Simulation summary

formula, symmetry, system, method, remark, result
TlNiGaF6, P312, -, GGA-PBEsol, -, electron effective mass 4.02 electron masses
ScSe2, C2/m, "(001) surface, thickness t = 5.2 Å", HSE, -, calculated smallest direct gap 2.085 eV
Al6BP7, R3m, "neutral interstitial P, 42-atom supercell, elemental reference states", r²SCAN, doubtful: a reported test of magnetic order or of stability may not show what is said of it, formation energy 0.3 eV
HfInSe2, R3m, -, GGA-PBEsol, -, density of states within about 0.4 eV of the Fermi level 0.403 states/eV per atom
AuCu5Sn6, R-3, -, vdW-DF-cx, -, density of states within about 0.4 eV of the Fermi level 0.341 states/eV per atom
LiFeSn2O6, C2/c, -, r²SCAN, not the ground state, largest spin moment on one atom 4.033 μB
YScGa, Pnma, "(001) surface, 8.2 Å film", r²SCAN, -, mean distance to the nearest neighbour 2.834 Å; distance between the film's outermost nuclei 6.694 Å; shortest distance between two atoms 2.746 Å
WCrO4, Cmmm, "W-site Mo, sublattice concentration 1/4", r²SCAN, not the ground state, lattice constant a 6.433 Å; lattice constant b 6.688 Å; lattice constant c 2.947 Å; mean distance from the doped site to its 6 nearest neighbours 2.032 Å; change in volume per atom 0.565 %
Y2RhGa6, P-3, "neutral Y vacancy, 27-atom cell", r²SCAN+SOC, -, density of states within about 0.4 eV of the Fermi level 0.470 states/eV per atom
InGaAl2N4, Amm2, "O substituting for N (next to 2 Al and 2 Ga), 1 in 32", HSE, -, calculated widest gap near the Fermi level 2.627 eV; calculated gap between filled and empty levels 0.000 eV
PdNiGe, P4/nmm, "Ga substituting for Ni, 1 in 8", r²SCAN, -, density of states within about 0.4 eV of the Fermi level 0.407 states/eV per atom
LaIrZn, Pnma, "(010) surface, thickness t = 8.3 Å", r²SCAN, -, surface energy 1.1 J/m²